Calculated properties

Within SG4, InGa<sub>4</sub>P<sub>4</sub>As (R3m) is found to have a m<sub>e</sub>* of 0.08 mₑ.

Within PBEsol, BaMgBiH (P3m1) is found to have a m<sub>e</sub>* of 0.26 mₑ.

SrLaCuTe3 (P21/m) was studied in PBEsol, where its m<sub>e</sub>* equals 0.51 mₑ.

CaAlGaB2O7 (R3c) was studied in BEEF-vdW, where its m<sub>e</sub>* equals 0.58 mₑ.

A 2D sheet of ordered MoS<sub>1.5</sub>Te<sub>0.5</sub> (C2/m) (3 layers thick) was studied in r2SCAN+D3(BJ)-ATM (remark: doubtful), where its m<sub>e</sub>* equals 0.66 mₑ.

Within PBEsol, BeCdHg<sub>2</sub>Te<sub>4</sub> (I-4) is found to have a m<sub>e</sub>* of 0.04 mₑ.

Within rVV10, a 2D sheet of Hf<sub>3</sub>TiS<sub>4</sub>Se<sub>4</sub> (Cm) (1L nanosheet) is found to have a m<sub>e</sub>* of 0.45 mₑ.

Within rVV10, a sheet of WMo2S6 (Cm) (2 layers) is found to have a m<sub>e</sub>* of 0.43 mₑ.

Li<sub>2</sub>PbGeS<sub>2</sub>Se<sub>2</sub> (P2) was studied in AM05, where its m<sub>e</sub>* equals 0.35 mₑ.

LiN3 (C2/m) was studied in r2SCAN+D3(BJ), where its m<sub>e</sub>* equals 1.32 mₑ.

Within MS-PBEl, Sr<sub>8</sub>Bi<sub>3</sub>SbO<sub>2</sub> (Amm2) is found to have a m<sub>e</sub>* of 0.22 mₑ.

Within r²SCAN, Ge2Sb2Se5 (P-3m1) is found to have a m<sub>e</sub>* of 0.16 mₑ.

Sb<sub>4</sub>SiSe<sub>7</sub>S (R3m) was studied in r²SCAN (remark: doubtful), where its m<sub>e</sub>* equals 0.24 mₑ.

PdPtSn<sub>2</sub>S<sub>8</sub> (P-1) was studied in LDA (remark: doubtful: the gap is so narrow that the bands may be inverted), where its m<sub>e</sub>* equals 0.56 mₑ.

CsH2AsO4 (Fdd2) was studied in PBEsol, where its m<sub>e</sub>* equals 0.53 mₑ.

A 2D sheet of AsSeCl (P3m1) (2 layers thick) was studied in mTASK, where its m<sub>e</sub>* equals 0.29 mₑ.

Within PBEsol, ZnAl2O4 (Cmcm) is found to have a m<sub>e</sub>* of 0.33 mₑ.

Within r2SCAN+D4, KSr<sub>2</sub>BiO<sub>5</sub> (Immm) is found to have a m<sub>e</sub>* of 0.58 mₑ.

Within HSE06, a 2D sheet of CoCl<sub>3</sub> (C2/m) (2 layers thick) (remark: doubtful) is found to have a m<sub>e</sub>* of 5.69 mₑ.

Cs<sub>2</sub>AuBr<sub>7</sub> (I4/mmm) was studied in r²SCAN, where its m<sub>e</sub>* equals 0.40 mₑ.

Within rVV10, a 2D sheet of SnS<sub>2</sub> (R-3m) (3 layers thick) is found to have a m<sub>e</sub>* of 0.50 mₑ.

monoclinic TlSO2F (P21/m) was studied in r²SCAN, where its m<sub>e</sub>* equals 1.49 mₑ.

Within r2SCAN+D3(BJ), a 2D sheet of AlIn<sub>2</sub>Se<sub>3</sub> (P1) (1L nanosheet) is found to have a m<sub>e</sub>* of 0.22 mₑ.

Within TASK, AlGa2S3 (Cm) is found to have a m<sub>e</sub>* of 0.78 mₑ.

Within HSEsol, InSbS (C2/m) is found to have a m<sub>e</sub>* of 0.19 mₑ.

CdZn<sub>4</sub>S<sub>4</sub>Se (I-4m2) was studied in r2SCAN+D4, where its m<sub>e</sub>* equals 0.18 mₑ.

A 2D sheet of W<sub>4</sub>MoS<sub>6</sub>Te<sub>4</sub> (Cm) (2 layers thick) was studied in HSE06+D3(BJ), where its m<sub>e</sub>* equals 0.56 mₑ.

RbCdInBr<sub>6</sub> (P312) was studied in PBEsol, where its m<sub>e</sub>* equals 0.49 mₑ.

Within r2SCAN+D3(BJ), a sheet of InGa3TeSe3 (Cm) (2 layers) is found to have a m<sub>e</sub>* of 0.16 mₑ.

Cd<sub>2</sub>SnGeP<sub>3</sub>As (P1) was studied in PBEsol, where its m<sub>e</sub>* equals 0.04 mₑ.

Na<sub>2</sub>TlPO<sub>4</sub> (I-42m) was studied in PBEsol, where its m<sub>e</sub>* equals 0.65 mₑ.

Within vdW-DF, BrCl (Cmcm) (remark: doubtful) is found to have a m<sub>e</sub>* of 3.25 mₑ.